DFT results

| compound | space group | theory | reflectance (450 nm) [%] | reflectance (550 nm) [%] | reflectance (633 nm) [%] | reflectance (650 nm) [%] |
|---|---|---|---|---|---|---|
| Ca2Ag4Ga3Sn | P-4m2 | DFT (r2SCAN) | 52 | 71 | 74 | 74 |
| PtAu2Sn6 | P-31m | DFT (r2SCAN) | 70 | 70 | 68 | 68 |
| V6IrAs | Pm-3 | DFT (r2SCAN) | 63 | 65 | 67 | 68 |
| YCo4Sn2Ge4 | I-42m | DFT (r2SCAN) | 50 | 53 | 52 | 51 |
| ZrAg2Au | I-4m2 | DFT (r2SCAN) | 39 | 43 | 51 | 53 |
| Ag7S5 | C2/m | DFT (r2SCAN) | 17 | 26 | 42 | 44 |
| Tl2AgAuTe2 | P-6m2 | r2SCAN+rVV10 | 45 | 44 | 42 | 41 |
| CaRhN | P4/mmm | DFT (r2SCAN) | 55 | 64 | 63 | 62 |
| CaLa2Au3 | Cmmm | DFT (r2SCAN) | 41 | 65 | 60 | 59 |
| Zr4CuGa3 | Pmm2 | DFT (r2SCAN) | 39 | 38 | 44 | 46 |
| CoBe12 | I4/mmm | DFT (r2SCAN) | 50 | 47 | 50 | 51 |
| Nb2Ru5ZnB2 | P4/mbm | DFT (r2SCAN) | 55 | 55 | 56 | 57 |
| Sc8Si3AsTe4 | R-3m | DFT (r2SCAN) | 39 | 38 | 45 | 46 |
| AuSnSe2 | R-3m | DFT (r2SCAN) | 63 | 49 | 43 | 47 |
| LaSn2Sb2 | Cmcm | r2SCAN+rVV10 | 62 | 63 | 63 | 63 |
| Sc3GaN | Pm-3m | DFT (r2SCAN) | 56 | 45 | 57 | 57 |
| Hf3Ni2Si4 | C2/m | DFT (r2SCAN) | 47 | 50 | 51 | 52 |
| Au2AgSb | Pmc21 | DFT (r2SCAN) | 64 | 69 | 73 | 73 |
| Ca2Ir3PdGa4 | P-4m2 | DFT (r2SCAN) | 56 | 62 | 62 | 62 |
| Mg6ZnSb | Amm2 | DFT (r2SCAN) | 81 | 80 | 77 | 76 |
| Mg2ZnGa8 | P4/mmm | DFT (r2SCAN) | 86 | 85 | 85 | 85 |
| Sr2Au4Zn3Si | P-4m2 | DFT (r2SCAN) | 69 | 70 | 67 | 67 |
| Sc3Ni4As4 | Immm | DFT (r2SCAN) | 45 | 46 | 52 | 52 |
| Ce2CrIrP2O2 | P-4m2 | DFT (r2SCAN) | 30 | 33 | 34 | 35 |
| NiIr4CuGa2 | P4/mmm | DFT (r2SCAN) | 53 | 55 | 54 | 54 |
| Y8PtTe4Se3 | R-3m | r2SCAN+rVV10 | 23 | 27 | 31 | 32 |
| Ba2Zn4InGa3 | P-4m2 | DFT (r2SCAN) | 54 | 53 | 51 | 50 |
| Bi2PtO4 | P4/ncc | DFT (r2SCAN) | 24 | 22 | 20 | 20 |
| Sc4CoNi2Rh | R-3m | DFT (r2SCAN) | 37 | 40 | 46 | 48 |
| SmIrGe2 | Immm | DFT (r2SCAN) | 43 | 42 | 44 | 43 |
| ordered SrPt3Ge0.5Si0.5 | C2/m | DFT (r2SCAN) | 51 | 52 | 55 | 55 |
| HfRhAl2 | Cmcm | DFT (r2SCAN) | 44 | 52 | 54 | 55 |